r2SCAN+rVV10 run on ordered Hg0.5Cd0.5S (R3m) finished: mean Bader effective charge QB of Hg = 0.59 e, mean Bader effective charge QB of Cd = 0.93 e, mean Bader effective charge QB of S = -0.76 e
DFT-r2SCAN run on TaPtZn (P-62m) finished: mean Bader effective charge QB of Ta = 1.24 e, mean Bader effective charge QB of Pt = -1.36 e, mean Bader effective charge QB of Zn = 0.11 e
r2SCAN+rVV10 run on C6H22CuN4O8 (P-1) finished: mean Bader effective charge QB of N = -1.14 e, mean Bader effective charge QB of H = 0.40 e, mean Bader effective charge QB of Cu = 1.08 e, mean Bader effective charge QB of C = 0.81 e, mean Bader effective charge QB of O = -1.28 e
DFT-r2SCAN run on AgAlSe2 (R-3m) finished: mean Bader effective charge QB of Ag = 0.28 e, mean Bader effective charge QB of Al = 2.25 e, mean Bader effective charge QB of Se = -1.26 e
r2SCAN+rVV10 run on RbKPtSe2 (Imm2) finished: mean Bader effective charge QB of Rb = 0.77 e, mean Bader effective charge QB of K = 0.80 e, mean Bader effective charge QB of Pt = -0.16 e, mean Bader effective charge QB of Se = -0.71 e
DFT-r2SCAN run on La3RuSi2 (Pnma) finished: mean Bader effective charge QB of La = 1.28 e, mean Bader effective charge QB of Ru = -1.18 e, mean Bader effective charge QB of Si = -1.33 e
DFT-r2SCAN run on MgNi2Ga2 (P4/mbm) finished: mean Bader effective charge QB of Mg = 1.56 e, mean Bader effective charge QB of Ni = -0.69 e, mean Bader effective charge QB of Ga = -0.10 e
r2SCAN+rVV10 run on Rb3YCl6 (C2/c) finished: mean Bader effective charge QB of Rb = 0.87 e, mean Bader effective charge QB of Y = 2.17 e, mean Bader effective charge QB of Cl = -0.80 e
DFT-r2SCAN run on ordered ZnSn0.5Si0.5As2 (I-42m) finished: mean Bader effective charge QB of Zn = 0.58 e, mean Bader effective charge QB of Sn = 0.84 e, mean Bader effective charge QB of Si = 1.24 e, mean Bader effective charge QB of As = -0.81 e
DFT-r2SCAN run on Sr2Mg6Zn3 (P-62m) finished: mean Bader effective charge QB of Sr = 1.33 e, mean Bader effective charge QB of Mg = 0.76 e, mean Bader effective charge QB of Zn = -2.41 e
r2SCAN+rVV10 run on FrMg4P3 (P4/mmm) finished: mean Bader effective charge QB of Fr = 0.78 e, mean Bader effective charge QB of Mg = 1.60 e, mean Bader effective charge QB of P = -2.39 e
DFT-r2SCAN run on Li2Mg2(SO4)3 (Pbcn) finished: mean Bader effective charge QB of Li = 0.91 e, mean Bader effective charge QB of Mg = 1.80 e, mean Bader effective charge QB of S = 4.15 e, mean Bader effective charge QB of O = -1.49 e
DFT-r2SCAN run on ordered Ba0.5Ca0.5Ge (Pnma) finished: mean Bader effective charge QB of Ba = 1.18 e, mean Bader effective charge QB of Ca = 1.29 e, mean Bader effective charge QB of Ge = -1.23 e
r2SCAN+U+rVV10 run on CoSeO3·H2O (P2_1/c) finished: mean Bader effective charge QB of Co = 1.46 e, mean Bader effective charge QB of H = 0.63 e, mean Bader effective charge QB of Se = 2.04 e, mean Bader effective charge QB of O = -1.19 e
r2SCAN+rVV10 run on Sr3CeS7 (Imm2) finished: mean Bader effective charge QB of Sr = 1.54 e, mean Bader effective charge QB of Ce = 1.95 e, mean Bader effective charge QB of S = -0.94 e
r2SCAN+rVV10 run on CoNbTe2 (P3m1) finished: mean Bader effective charge QB of Co = -0.42 e, mean Bader effective charge QB of Nb = 1.29 e, mean Bader effective charge QB of Te = -0.43 e
DFT-r2SCAN run on Ti3BiTe (P2_1/m) finished: mean Bader effective charge QB of Ti = 0.84 e, mean Bader effective charge QB of Bi = -1.29 e, mean Bader effective charge QB of Te = -1.25 e
DFT-r2SCAN run on Cu6GeWSe8 (P6_3mc) finished: mean Bader effective charge QB of Cu = 0.42 e, mean Bader effective charge QB of Ge = 0.98 e, mean Bader effective charge QB of W = 1.26 e, mean Bader effective charge QB of Se = -0.59 e
r2SCAN+rVV10 run on H2SeO4 (P2_12_12_1) finished: mean Bader effective charge QB of H = 0.67 e, mean Bader effective charge QB of Se = 2.97 e, mean Bader effective charge QB of O = -1.08 e
r2SCAN+U run on Na5CoO2(CO3) (P2) finished: mean Bader effective charge QB of Na = 0.87 e, mean Bader effective charge QB of Co = 0.30 e, mean Bader effective charge QB of C = 2.32 e, mean Bader effective charge QB of O = -1.39 e
DFT-r2SCAN run on La3AuZn3 (Imm2) finished: mean Bader effective charge QB of La = 1.21 e, mean Bader effective charge QB of Au = -1.33 e, mean Bader effective charge QB of Zn = -0.76 e
DFT-r2SCAN run on Ta4Nb3W2 (C2/m) finished: mean Bader effective charge QB of Ta = 0.08 e, mean Bader effective charge QB of Nb = 0.33 e, mean Bader effective charge QB of W = -0.66 e
r2SCAN+rVV10 run on Sr5LaSe6 (C2/m) finished: mean Bader effective charge QB of Sr = 1.47 e, mean Bader effective charge QB of La = 1.74 e, mean Bader effective charge QB of Se = -1.51 e
DFT-r2SCAN run on Fe3In2S2 (R-3m) finished: mean Bader effective charge QB of Fe = 0.35 e, mean Bader effective charge QB of In = 0.39 e, mean Bader effective charge QB of S = -0.92 e
DFT-r2SCAN run on RaHg2F8 (I422) finished: mean Bader effective charge QB of Ra = 1.81 e, mean Bader effective charge QB of Hg = 1.61 e, mean Bader effective charge QB of F = -0.63 e
DFT-r2SCAN run on RhVO4 (Pnc2) finished: mean Bader effective charge QB of Rh = 1.54 e, mean Bader effective charge QB of V = 2.30 e, mean Bader effective charge QB of O = -0.96 e
DFT-r2SCAN run on Ti2MnCo3 (Cmmm) finished: mean Bader effective charge QB of Ti = 1.34 e, mean Bader effective charge QB of Mn = 0.37 e, mean Bader effective charge QB of Co = -1.02 e
DFT-r2SCAN run on BaAuO2 (P63/mmc) finished: mean Bader effective charge QB of Ba = 1.62 e, mean Bader effective charge QB of Au = 0.49 e, mean Bader effective charge QB of O = -1.06 e
DFT-r2SCAN run on Cr3IrN (Pm-3m) finished: mean Bader effective charge QB of Cr = 1.08 e, mean Bader effective charge QB of Ir = -1.56 e, mean Bader effective charge QB of N = -1.68 e
DFT-r2SCAN run on ordered Mg3In0.75Ga0.25 (P4/mmm) finished: mean Bader effective charge QB of Mg = 1.12 e, mean Bader effective charge QB of In = -3.34 e, mean Bader effective charge QB of Ga = -3.45 e
DFT-r2SCAN run on RhIr2Cu (P4mm) finished: mean Bader effective charge QB of Rh = -0.07 e, mean Bader effective charge QB of Ir = -0.07 e, mean Bader effective charge QB of Cu = 0.22 e
r2SCAN+rVV10 run on Sr8As5H (I-4) finished: mean Bader effective charge QB of Sr = 1.38 e, mean Bader effective charge QB of As = -2.04 e, mean Bader effective charge QB of H = -0.82 e